Computed values

formula	system	functional	shortest Rh–Si bond length between adsorbate and surface [angstrom]	shortest Rh_ads–Rh_surf distance [angstrom]	shortest Cl–Rh bond length between adsorbate and surface [angstrom]	Rh-Cl bond length of the adsorbed species [angstrom]
RhCl adsorbed on Si-terminated MnP-type RhSi(011) (axes b < a < c) precovered with 3.8 Cl per nm²	1.58 nm² cell	rev-vdW-DF2	2.21	2.67	2.74	2.29